the Zr₄N(110) surface (space group Cmce) (film thickness 8.4 Å) was studied in DFT-HSE06, where its D(E) averaged from about 0.2 eV below to about 0.2 eV above EF equals 0.728 states/eV per atom.
Nb₃Ir (space group Pm3̄n) was studied in HLE17, where its D(E) averaged from about 0.4 eV below to about 0.4 eV above EF equals 0.953 states/eV per atom.
Tin-site copper (site 2 of 5) in Sn₇ZnO₈ (space group Amm2) (1/14 substitution) was studied in rVV10, where its M_tot per cell equals 1 μB and its largest single-site spin moment (m_max) equals 0.565 μB.
Within DFT (LDA), silicon-site cadmium in Mn5Si3-type Y₅Si₃ (Cd doping level: 16.7%) is found to have a D(E) averaged from about 0.4 eV below to about 0.4 eV above EF of 0.844 states/eV per atom.
MgZn₃Se₂S₂ (space group Cmm2) was studied in PBEsol+D3, where its cell volume per atom equals 21.5 Å³/atom.
V5Al4 (space group I4/mmm) was studied in DFT-PBEsol, where its E_f equals -0.16 eV atom⁻¹.
Manganese-site iron in MnIn₂S₂Se₂ (space group Cm) (1/4 substitution) was studied in DFT-HSE06, where its D(E) averaged from about 0.4 eV below to about 0.4 eV above EF equals 0.035 states/eV per atom, its spin polarization around the Fermi energy equals 87.34 %, its M_tot per cell equals 0.998 μB and its largest single-site spin moment (m_max) equals 4.438 μB.
K₃LaF₆ (space group C2/m) was studied in DFT-PBEsol, where its bulk modulus B equals 28 GPa.
Oxygen-site hydrogen (2-fold site) in palmierite-type Ba₃Nb₂O₈ (space group R3̄m) (1/16 substitution) was studied in r²SCAN+D3(BJ)-ATM, where its M_tot per cell equals 1 μB and its largest single-site spin moment (m_max) equals 0.266 μB.
Within DFT-HSE06, Ta substituting for V (site 2 of 4) in Nb3V8Al (space group P3m1) (1 in 24) is found to have a substitution energy E_sub of 0.46 eV.
Within DFT-r2SCAN, Sc₆ZnTe₂ (space group P6̄2m) is found to have a cell volume per atom of 22.3 Å³/atom.
Within DFT-HSE06, Ti2Co3Si (space group P63/mmc) is found to have a D(E) averaged from about 0.4 eV below to about 0.4 eV above EF of 0.585 states/eV per atom.
I substituting for Te (6-fold site) in GeAs2Te4 (space group R-3m) (1 in 16) was studied in DFT-HSE06 (remark: doubtful: it includes the strain energy of another functional's geometry), where its substitution energy E_sub equals 0.39 eV.
Within DFT-HSE06, iodine-site bromine (next to 1 Bi, 4 I, 4 O and 4 Y) in a sheet of YBiO₂I₂ (1/8 substitution) (remark: doubtful) is found to have a valence band maximum below the vacuum level of 6.81 eV.
Within DFT-r2SCAN, CePdAl₃ (space group I4mm) is found to have a D(E) averaged from about 0.2 eV below to about 0.2 eV above EF of 1.284 states/eV per atom.
Within DFT-PBEsol, the YPt₂In(100) surface (space group P2₁/m) (film thickness 10.5 Å) is found to have a surface formation energy of 0.95 J/m2.
Within r²SCAN+D3(BJ), the (010) surface of HgZn3Te4 (space group Cm) (10.9 Å film) is found to have an EA of 3.66 eV.
Within DFT-PBEsol, In₂VFCl₄ (space group P4/mmm) is found to have a net magnetization of 0.25 μ_B/atom.
A nanosheet of TaSn₃S₂Se₆ (space group P2/m) (1 layer thick) was studied in TM (remark: doubtful), where its vacuum work function equals 5.32 eV.
Silicon-site manganese in Zn₂SiO₄-V (1/4 substitution) was studied in DFT-r2SCAN, where its substitution energy E_sub equals 4.08 eV.
Within SOGGA, a nanosheet of AuF₂ (space group Cmce) (1 layer thick) is found to have a calculated VBM–CBM gap of 0.00 eV.
Si substituting for Ga (site 1 of 3) in In3Ga3As2Sb4 (space group Pmm2) (1 in 6) was studied in mBEEF (remark: doubtful: it includes the strain energy of another functional's geometry), where its substitution energy E_sub equals 1.30 eV.
Within DFT-r2SCAN, mercury-site antimony in Cd₅HgSeTe₅ (space group P3m1) (1/4 substitution) (remark: doubtful: the moment doesn't fit the electron count, so bands are partly filled on this k-mesh) is found to have a M_tot per cell of 0.778 μB and a largest single-site spin moment (m_max) of 0.323 μB.
Within PET-OMat-S (machine-learned potential), ordered Mg₀.₅Zn₀.₅Ag (space group P4/mmm) is found to have a C44 of 48.05 GPa, a Hill-averaged Poisson ratio of 0.369, a polycrystalline longitudinal sound velocity of 3.648 km/s, a shear sound speed (polycrystalline) of 1.664 km/s and an elastic Debye temperature θD of 215.9 K.